Computed values

## TMCS on bare Ti(0001), adsorbed without dissociation, 0.84/nm²
r²SCAN+rVV10 results
remark: the slab's magnetism is unchecked; the slab's magnetism is probably much exaggerated; at best metastable, as a reacted form is lower in r2SCAN+rVV10; some Bader basins are ill defined
net QTAIM charge of the adsorbate: -0.17 e

## GeCl4 adsorbed on Ru(0001), with a full layer of H in fcc hollows, coverage 0.99 per nm², intact
r²SCAN+rVV10 results
net QTAIM charge of the adsorbate: -0.02 e
change in surface work function due to the adsorbate: -0.09 eV

## adsorbed CF$_{3}$CCHC(CF$_{2}$)O on Al-terminated θ-CuAl$_{2}$(001)
rev-vdW-DF2 results
net atoms-in-molecules (AIM) charge of the adsorbate: -3.28 e
ΔΦ upon adsorption (1 adsorbate per 1.83 nm²): 0.41 eV
upper end of the adsorbate's harmonic vibrational spectrum: 3000 cm⁻¹

## adsorbed OH on Si-terminated tetragonal MoSi$_{2}$(112)
rev-vdW-DF2 results
net atoms-in-molecules (AIM) charge of the adsorbate: -0.81 e
ΔΦ upon adsorption (1 adsorbate per 1.24 nm²): -0.01 eV
upper end of the adsorbate's harmonic vibrational spectrum: 3692 cm⁻¹

## surface-bound PtCl(CO) on PtSi (011) in the b < a < c axis setting, Si-terminated
rev-vdW-DF2 results
net atoms-in-molecules (AIM) charge of the adsorbate: -0.97 e
ΔΦ upon adsorption (1 adsorbate per 1.58 nm²): -0.06 eV
upper end of the adsorbate's harmonic vibrational spectrum: 2038 cm⁻¹

## EtNH2 adsorbed on bare Co(0001), coverage 1.19 per nm², intact
r²SCAN+rVV10 results
net QTAIM charge of the adsorbate: 0.09 e
change in surface work function due to the adsorbate: -1.29 eV
adsorbate magnetic moment, Hirshfeld spin analysis, magnitude: 0.04 μ_B

## CrCp2 adsorbed on hydroxylated α-Al2O3(0001), with 15.3 bridging OH per nm², adsorbed without dissociation, 0.73/nm²
r²SCAN+rVV10 results
net QTAIM charge of the adsorbate: 0.00 e
adsorption-induced vacuum level shift: 0.17 eV
adsorbate magnetic moment, Hirshfeld spin analysis, magnitude: 1.98 μ_B

## SiMe3(OEt) adsorbed on amorphous HfO2 with 6.7 OH per nm², adsorbed without dissociation, 0.84/nm²
r²SCAN+rVV10 results
remark: one small patch, and a learned potential made the glass
net QTAIM charge of the adsorbate: 0.00 e
adsorption-induced vacuum level shift: -0.38 eV

## NH$_{2}$(ads) on HfSi(210) (Si-term., b < c < a)
rev-vdW-DF2 results
net atoms-in-molecules (AIM) charge of the adsorbate: -0.62 e
ΔΦ upon adsorption (1 adsorbate per 1.07 nm²): -0.25 eV
upper end of the adsorbate's harmonic vibrational spectrum: 3409 cm⁻¹

## NH2 adsorbed on θ-TaN(0001), with a full layer of NH in the places of the next N, coverage 1.12 per nm², intact
r²SCAN+rVV10 results
remark: the program warned about an electronic state; an idealized termination; at best metastable, as a reacted form is lower in r2SCAN+rVV10; a bond of the surface opens
net QTAIM charge of the adsorbate: -0.01 e
change in surface work function due to the adsorbate: -0.10 eV
adsorbate magnetic moment, Hirshfeld spin analysis, magnitude: 0.00 μ_B

## AlMe3 adsorbed on GaN(0001), with three F for every four top Ga atoms, adsorbed without dissociation, 0.95/nm²
r²SCAN+rVV10 results
remark: the slab has an unscreened polarization field; at best metastable, as a reacted form is lower in r2SCAN+rVV10; a bond of the surface opens
net QTAIM charge of the adsorbate: 0.73 e
adsorption-induced vacuum level shift: -0.72 eV

## Sc(CH3CH(CH2)CH3)Cp2 adsorbed on Al/Sc-terminated Al3Sc(111)
rev-vdW-DF2 results
remark: a pose with a barely broken bond is lower; some starts fell apart, so it may be short-lived
net atoms-in-molecules (AIM) charge of the adsorbate: -0.45 e
ΔΦ upon adsorption (1 adsorbate per 2.03 nm²): -0.72 eV
upper end of the adsorbate's harmonic vibrational spectrum: 3151 cm⁻¹